Calculations on a dangling Si bond with mixed Si2O back-bonding and added Cl, near the interface of HfO₂/SiO₂ on Si(001) (distance from interface 4 0.5 Å, within Si, underside (001) face adjoining SiO₂) with HISS (remark: one site in one model; the site was built around H, so may be tight; a lower structure may be missing; not checked against measurements) yield a binding energy (positive if bound) relative to a free Cl atom (charge 0 before and after) of 4.39 eV, a binding energy (positive if bound) relative to a free Cl atom (Fermi level at the VBM of Si) of 4.04 eV, a binding energy (positive if bound) relative to a free Cl atom (Fermi level at mid-gap of Si) of 4.39 eV and a binding energy (positive if bound) relative to a free Cl atom (Fermi level at the CBM of Si) of 4.39 eV.
Calculations on the Cl-decorated V_O near the interface between the (001) face of monoclinic HfO₂ and amorphous SiO₂ (0.2 Å inside the m-HfO₂ layer, measured from interface 1) with DFT-r2SCAN (remark: one site in one model; the defect moves or rebonds away from this site; includes a wider rearrangement of the stack; its depth differs with its charge; not checked against measurements) yield a binding energy (positive if bound) relative to a free Cl atom (charge +1 before and after) of 4.87 eV, a binding energy (positive if bound) relative to a free Cl atom (charge 0 before and after) of 2.87 eV, a binding energy (positive if bound) relative to a free Cl atom (charge -1 before and after) of 4.18 eV, a binding energy (positive if bound) relative to a free Cl atom (Fermi level at the VBM of monoclinic HfO2) of 0.06 eV, a binding energy (positive if bound) relative to a free Cl atom (Fermi level at mid-gap of monoclinic HfO2) of 2.36 eV and a binding energy (positive if bound) relative to a free Cl atom (Fermi level at the CBM of monoclinic HfO2) of 4.18 eV.
With DFT-r2SCAN, we obtain for an N vacancy with added Cl near the interface of Si3N4 on the polar faces of Al0.25Ga0.75N (1.2 Å into the amorphous Si3N4 from interface 1, the metal face, (0001), of Al0.25Ga0.75N against Si3N4) (remark: one site in one model; includes a wider rearrangement of the stack; not checked against measurements) a binding energy (positive if bound) relative to a free Cl atom (charge 0 before and after) of 1.54 eV and a binding energy (positive if bound) relative to a free Cl atom (Fermi level at the CBM of Al0.25Ga0.75N) of 1.20 eV.